Calculated properties

Within DFT-PBEsol, AlBN2 (space group R3m) is found to have a lowest zone-center optical phonon frequency (negative if imaginary) of 153.2 1/cm, an average κL at room temperature of 44.85 W/(m·K), a κL (⊥ c, 300 K) of 50.16 W/(m·K) and an average κL at room temperature (isotopically pure) of 45.62 W/(m·K).